First-principles data

* C₄H₈Cl₂N₈Zn (space group P2₁/c), at 1.5 GPa: HSE06+D3(BJ) (remark: doubtful) hole mass (harmonic mean over directions) 5.851 m_e
* C₁₀H₁₂P₂O₄ (space group P1̄): TASK hole mass (harmonic mean over directions) 2.223 m_e
* TiSn3S7Se (space group R3m), +2% uniaxial strain along [0001], other dimensions held: GGA-PBEsol (remark: doubtful) hole mass (harmonic mean over directions) 0.865 m_e
* C₂H₉N₄O₄Bi (space group Cc): optB88-vdW (remark: doubtful) hole mass (harmonic mean over directions) 3.464 m_e
* CdCu₄S₇Si₂ (space group C2): GGA-PBEsol hole mass (harmonic mean over directions) 0.438 m_e
* silver aluminum gallium sulfide Ag₂AlGaS₄ (space group I4̄): GGA-PBEsol hole mass (harmonic mean over directions) 0.525 m_e
* C3H6N10O3 (space group P1), at 6 GPa: rVV10 hole mass (harmonic mean over directions) 1.802 m_e
* CH3Cl (space group P21/c), at 2 GPa: rev-vdW-DF2 (remark: doubtful) hole mass (harmonic mean over directions) 2.531 m_e
* C₁₂H₆S₆ (space group C2/c), same cell size and shape as C₁₂H₆Se₆: vdW-DF3-opt1 (remark: doubtful) hole mass (harmonic mean over directions) 4.049 m_e
* C₁₆H₈Se₃ (space group P2₁2₁2₁): r²SCAN+rVV10 hole mass (harmonic mean over directions) 3.576 m_e
* Hf2ZrNi4As4 (space group I-42m), on the lattice of Hf2ZrNi4Sb4: r²SCAN hole mass (harmonic mean over directions) 0.380 m_e
* Ga₂In₄SSe₅ (space group P3m1), -2.4% [11̄00] uniaxial strain: rev-vdW-DF2 hole mass (harmonic mean over directions) 0.135 m_e, energy relative to the unstrained cell 3.178 meV/atom, uniaxial stress, positive in tension -1.490 GPa
* beryllium telluride BeTe (space group F4̄3m), +2.4% [110] uniaxial strain: GGA-PBEsol hole mass (harmonic mean over directions) 0.279 m_e, energy relative to the unstrained cell 3.751 meV/atom, uniaxial stress, positive in tension 2.357 GPa
* YbYO4 (space group Cm): TM (remark: doubtful) hole mass (harmonic mean over directions) 1.978 m_e
* rubidium ytterbium selenide RbYbSe₂ (space group P6₃/mmc): mTASK (remark: 4f levels left out) hole mass (harmonic mean over directions) 0.620 m_e
* potassium calcium iodide K₂CaI₄ (space group I4/mmm): r²SCAN hole mass (harmonic mean over directions) 1.413 m_e